First-principles data

Task: estimate the r2SCAN meta-GGA result for Al_Co substitution at the Σ11 (113)[1-10] STGB in CaF2-type CoSi2 (number of solute atoms per unit GB area = 1.07 nm⁻²) (remark: not checked against measurements).
Answer: segregation energy from the same sort of site in bulk CoSi2 (negative if bound) at the most stable site -0.89 eV

Task: estimate the r2SCAN + Boltzmann transport with a constant mean free path result for orthorhombic perovskite SrNbO3 (r2SCAN cell and atomic positions, with b > c > a) (remark: this method missed its lab check).
Answer: apparent charge-carrier density from the modulus of the mean Hall constant at 295 K 2.03 ×10²² cm⁻³ and μ_Hall/ℓ (T = 295 K, MFP ℓ in nm) 2.08 cm²/(V s)